compound & symmetry & method & result \\
\hline
NiPd$_8$Ga$_2$ & C2/m, no. 12 & r2SCAN + SOC & Ni orbital magnetic moment (spin quantization axis along [0.32 0 1]) 0.071 Bohr magnetons; orbital magnetic moment of nickel with spins along the b axis 0.073 Bohr magnetons \\
CuZn2MnS4 & I-42m & r2SCAN + SOC & orbital moment of Mn for c-axis magnetisation 0.005 Bohr magnetons; manganese orbital moment m$_{orb}$ for S ∥ a -0.001 Bohr magnetons \\
TiCr$_2$B$_4$ & Immm, no. 71 & r2SCAN + SOC & Cr orbital magnetic moment (spin quantization axis along [1 0.78 0]) -0.012 Bohr magnetons \\
LaYFe$_{10}$ & Pmmm, no. 47 & r2SCAN + SOC & orbital moment of La for c-axis magnetisation -0.018 Bohr magnetons; orbital moment of Y for c-axis magnetisation -0.007 Bohr magnetons; orbital magnetic moment of lanthanum with spins along the b axis -0.018 Bohr magnetons; orbital magnetic moment of yttrium with spins along the b axis -0.008 Bohr magnetons \\